Computed values

compound	symmetry	case	theory	remark	formation energy [eV]
intermetallic YSc4	C2/m	neutral V_Sc, 30-atom cell, Y-rich	vdW-DF2	doubtful: it includes the strain energy of another functional's geometry	1.5